Computed values

[r²SCAN with HSE06 band edges] CuNbO3 (C2/m), C on O's site, site 4i at 0.13 0 0.44, in the growth that favours it most: E_f(q = +4, EF = E_VBM) = 3.26 eV, E_f(q = +3, EF = E_VBM) = 4.04 eV, E_f(q = +2, EF = E_VBM) = 5.01 eV, E_f(q = 0, EF = E_VBM) = 7.51 eV, E_f(q = -2, EF = E_VBM) = 8.73 eV
[r²SCAN with HSE06 band edges] spinel N₄Sn₃ (Fd3̄m), Nᵢ center, in equilibrium with the phases into which the crystal would decompose (remark: further charges may be stable): E_f(q = +3, EF = E_VBM) = 0.33 eV, E_f(q = +2, EF = E_VBM) = 1.08 eV
[r²SCAN with HSE06 band edges] ordered Hg₀.₅Cd₀.₅O (C2/m), La_Hg center, in equilibrium with the phases into which the crystal would decompose (remark: further charges may be stable; The perfect crystal gains by a distortion that a defect or a carrier set off in the larger supercell, so it is probably unstable at 0 K, and these numbers are for the undistorted form): E_f(q = +1, EF = E_VBM) = 1.56 eV
[r²SCAN with HSE06 band edges] Ba₄Nb₂O₁₂Te (R3m), La_Ba center, site 3a at 0 0 0, in the growth that favours it most (remark: further charges may be stable): E_f(q = +1, EF = E_VBM) = -2.10 eV
[r²SCAN with HSE06 band edges] Cd₂O₃Zn (Imm2), Cdᵢ center, in the growth that favours it most (remark: further charges may be stable): E_f(q = +2, EF = E_VBM) = -1.80 eV, E_f(q = +1, EF = E_VBM) = -0.58 eV, E_f(q = 0, EF = E_VBM) = 0.66 eV
[r²SCAN with HSE06 band edges] HoTaO4 (C2/c), Zr on Ho's site, in the growth that favours it most (remark: further charges may be stable): E_f(q = 0, EF = E_VBM) = 0.85 eV
[r²SCAN with HSE06 band edges] triclinic B₂Mg₂O₅, C_O center, site 2i at 0.06 0.86 0.3, in the growth that favours it most (remark: further charges may be stable): E_f(q = +4, EF = E_VBM) = -2.78 eV, E_f(q = +3, EF = E_VBM) = -1.00 eV, E_f(q = +2, EF = E_VBM) = -0.30 eV
[r²SCAN with HSE06 band edges] 2H-BaNiO₃ (P6₃/mmc), Y_Ba center, in the growth that favours it most (remark: further charges may be stable): E_f(q = +1, EF = E_VBM) = -0.18 eV, E_f(q = 0, EF = E_VBM) = 2.13 eV
[r²SCAN with HSE06 band edges] GaInO₄Zn (R3m), Gd_Zn center, in the growth that favours it most (remark: further charges may be stable): E_f(q = +1, EF = E_VBM) = -1.85 eV, E_f(q = 0, EF = E_VBM) = 1.13 eV
[r²SCAN with HSE06 band edges] m-LaO₄V, Oᵢ center, in the growth that favours it most: E_f(q = +2, EF = E_VBM) = 0.48 eV
[r²SCAN with HSE06 band edges] BaGa₄O₇ (Pmn2₁), La_Ba center, in the growth that favours it most: E_f(q = +1, EF = E_VBM) = -2.63 eV, E_f(q = 0, EF = E_VBM) = 1.92 eV, E_f(q = -1, EF = E_VBM) = 6.50 eV
[r²SCAN+rVV10 with HSE06 band edges] rock-salt BaSe (Fm-3m), N on Se's site, in the growth that favours it most: E_f(q = +3, EF = E_VBM) = 0.32 eV
[r²SCAN+rVV10 with HSE06 band edges] Hg₂MgSe₃ (Imm2), Hgᵢ center, in the growth that favours it most (remark: further charges may be stable): E_f(q = +2, EF = E_VBM) = -0.65 eV, E_f(q = +1, EF = E_VBM) = 0.29 eV, E_f(q = 0, EF = E_VBM) = 1.26 eV
[r²SCAN with HSE06 band edges] Ba₃O₇Zr₂ (I4/mmm), Oᵢ center, in the growth that favours it most: E_f(q = +2, EF = E_VBM) = 0.98 eV
[r²SCAN with HSE06 band edges] ordered BaZr₀.₅Ti₀.₅O₃ (Fm3̄m), La_Ba center, in the growth that favours it most (remark: further charges may be stable): E_f(q = +1, EF = E_VBM) = -3.00 eV, E_f(q = 0, EF = E_VBM) = 0.80 eV
[r²SCAN with HSE06 band edges] O₂₀Sn₉Ti (C2/m), Cl_O center, site 4i at 0.06 0 0.25, in the growth that favours it most (remark: further charges may be stable): E_f(q = +1, EF = E_VBM) = -0.66 eV